Simulation summary

Calculations on MoO2Cl2 adsorbed on a full inhibitor layer of aniline (bound by aniline → C6H6N* + ½ H2; 3.0 per nm²) on Rh(111) (clean surface) (10 Pa gas pressure, 0.99 nm² cell) with transition-state theory on r²SCAN+rVV10 (remark: not checked against measurements; r2SCAN+rVV10's magnetism here may be an artefact; with estimated vibrations) yield a common logarithm of the fraction of sites occupied by the intact molecule at equilibrium at 400 °C, disregarding reactions of -5.7.